According to DFT (r2SCAN), a Ge3≡Ge• dangling bond near the Al2O3/Ge(001) interface (0.7 Å into the Ge from interface 1, the upper (001) face of Ge against Al2O3, total charge +1, reaction: Ge-H → bare Ge + H in a nearby bond) (remark: one path at one site in one model; the bonds that change differ from those named; an end point may not be fully relaxed; not checked against measurements) has an energy of the final state relative to the neutral passivated site alone and a hole at the valence edge of Ge of 0.95 eV.